| crystal | symmetry | case | theory | remark | wavenumber of the lowest-lying optical phonon at the Brillouin zone centre (negative if imaginary) [cm-1] |
|---|---|---|---|---|---|
| Al3 Np1 | Pm3̄m | uniaxially strained by +1.5% along [110] | SevenNet-0 (machine-learned potential) | not the ground state | 86.83 |